Calculations on the LaPd2SbP (100) surface (space group P4/nmm) (slab thickness = 4.5 Å) with DFT-PBEsol yield a theoretical electronic band gap of 0.0 eV.

Calculations on TiPt2Al (space group P4/mmm) with r2SCAN+SOC yield a theoretical electronic band gap of 0.0 eV.

With r2SCAN+SOC, we obtain for the (001) surface of Pd2Ge3 (space group Pnma) (9.5 Å film) a theoretical electronic band gap of 0.0 eV.

With DFT-r2SCAN, we obtain for the Ir3CuAl4 (110) surface (space group P4/mmm) (slab thickness = 8.4 Å) a theoretical electronic band gap of 0.0 eV.